DFT-LDA predicts that ZnO (wurtzite), Sc content 12.5% of cation sites, compensating cation vacancies 6.25% of cation sites (no applied stress, one quasirandom Zn39Sc6O48 supercell, single-domain homogeneous reversal by way of the h-BN-type structure) (remark: not checked against measurements) has a ΔEsw (switching barrier) of 53.0 meV per formula unit and a relative energy of the reversed state (initial state = 0, dopants not redistributed) of 14.4 meV per formula unit.